We ran ωB97X-D3(BJ) on gaseous B(NMe2)2⁻ (singlet, anion of: bis(dimethylamido)boron) (remark: the ion is at best metastable) and found that its zero-point energy correction is 4.533 eV. When gaseous furan⁺ (doublet, cation of: furan) is calculated with ωB97X-D3(BJ), the zero-point energy correction is 1.899 eV. When gaseous H2Se⁺ (doublet, cation of: hydrogen selenide) is calculated with ωB97X-D3(BJ), the zero-point energy correction is 0.367 eV. When gaseous InHEt (name: ethylhydridoindium) is calculated with ωB97X-D3(BJ), the zero-point energy correction is 1.879 eV. We ran ωB97X-D3(BJ) on gaseous GeMe2Et⁻ (singlet, anion of: ethyldimethylgermanium) and found that its zero-point energy correction is 3.691 eV. We ran ωB97X-D3(BJ) on gaseous PhCF3⁺ (doublet, cation of: trifluoromethylbenzene) and found that its zero-point energy correction is 2.834 eV. When gaseous Zr(vinyl)4⁺ (doublet, rearranged, cation of: tetravinylzirconium) is calculated with ωB97X-D3(BJ), the zero-point energy correction is 4.620 eV. We ran ωB97X-D3(BJ) on gaseous SiMe(OSiH3)⁺ (doublet, cation of: methyl(siloxo)silicon) and found that its zero-point energy correction is 1.808 eV.